YCo<sub>6</sub>P<sub>4</sub> in P-6m2
functional: DFT-r2SCAN
total magnetic moment per atom: 0.00 μB/atom

Ti<sub>3</sub>CoN in Cmcm
functional: DFT-r2SCAN
lowest E<sub>f</sub> (antisite pair): 3.37 eV

Ba<sub>3</sub>Bi<sub>2</sub>O in Pbam
functional: r²SCAN+rVV10
V/N: 35.0 Å³/atom

rhombohedral Zn4KSb3O12 in No. 146
functional: DFT-r2SCAN
shear modulus of elasticity: 52 GPa
Young's modulus E: 138 GPa